Calculated properties

Crystal, Space group, System, Functional, Calculated energy gap [eV], experiment
aluminium antimonide, "P63/mmc, no. 194", -, hybrid DFT (HSE06), 0.0, "AlSb (sphalerite, F-43m): band gap = 1.58 eV (300 K, indirect)"
MnLiNaI2Br2, "C2, no. 5", -, PBE0-1/3, 5.8, -
AgAuMg2, "Fm-3m, no. 225", -, HISS, 0.0, -
Ti2RhN, R-3m, "(11-20) surface, 4.4 Å film", DFT-PBEsol, 0.0, -